Simulation summary

TiRuRh2 in P4/mmm (on the lattice of TiRuNi2) was studied in r2SCAN, where its phonon-limited resistivity at 300 K equals 12.1 μΩ cm. Within r2SCAN, ScCo4Au in F-43m is found to have a formation energy of -0.21 eV per atom. Within r2SCAN, FrRuCl$_6$ in R$\bar{3}$ (remark: not the ground state) is found to have a hole mass (harmonic mean over directions) of 2.663 m_e, a shear modulus (Hill average) of 4.73 GPa, a Young's modulus (Hill average) of 12.34 GPa, an elastic constant C11 of 18.60 GPa, an elastic constant C12 of 6.98 GPa and an elastic constant C13 of 4.46 GPa. PrMn$_2$SiGe in Cmcm was studied in PBEsol, where its volume equals 15.9 Å³ per atom. Within MS-B86bl, AgGa$_2$Ge in P4/mmm is found to have a formation energy of 0.09 eV per atom. Within r2SCAN, AlBN2 in R3m (at 6 GPa) is found to have a change in volume of -2.195 %. Mo2ReSSe5 in Cm (-0.8% biaxial strain in the (001) plane) was studied in r2SCAN+D3(BJ), where its volume equals 19.6 Å³ per atom. Cr$_5$Al$_4$Si in P4/mmm was studied in r2SCAN, where its lowest optical phonon at the zone centre (negative if imaginary) equals 76.73 cm⁻¹. Within RPA@r2SCAN, Rb$_2$AuH$_5$ in I4mm is found to have a formation energy of -0.12 eV per atom. Within r2SCAN, FeRuCuAl$_3$ in I4/mmm is found to have a formation energy of -0.40 eV per atom. Within HSE06, Mg3Ir2Cu in Cmmm is found to have a volume of 14.8 Å³ per atom. Within HSE06, LaAu$_2$InO$_4$ in P$\bar{3}$m1 is found to have a computed band gap of 1.39 eV. NbCo2Zn in Fm-3m (+2.4% biaxial strain in the (001) plane) was studied in r2SCAN, where its magnetic moment equals 0.27 μB per atom. Within SevenNet-l3i5 (machine-learned potential), ScAu$_2$Si$_2$ in I4/mmm (remark: without LO-TO splitting) is found to have a highest zone-center phonon of 512 cm⁻¹. Ba$_2$GaNbO$_6$ in Fm$\bar{3}$m was studied in PBEsol, where its lowest optical phonon at the zone centre (negative if imaginary) equals 125.6 cm⁻¹, its mean electronic relative permittivity equals 5.112, its mean lattice thermal conductivity at 300 K equals 7.122 W/(m K), its mean lattice thermal conductivity at 300 K with a single isotope of each element equals 7.158 W/(m K), its long-wavelength refractive index (mean over directions) equals 2.261 and its birefringence (extraordinary less ordinary index) equals 0.000. SnPbSe$_2$ in P6$_3$mc was studied in DD-r2SCANH, where its computed smallest direct gap equals 1.785 eV.